DFT results

Crystal	System	Method	Remark	Shortest bond length Ga-O [Å]	Longest bond length Ga-O [Å]	Bond length Ga-C (to the adsorbate) [Å]
a-InGaZnO₄ (6.9 OH/nm²)	surface Ga atom (bonded to 4 O, and to C of the adsorbate; 0.9 Å below the adsorbate-free surface's top heavy atom) beside intact adsorbed InCp, coverage 0.86 per nm²	r²SCAN+rVV10	one small patch, and a learned potential made the glass; the surface is metastable, as it has a lower form; partly dissociated, with a bond stretched by over 18%	1.89	1.98	2.22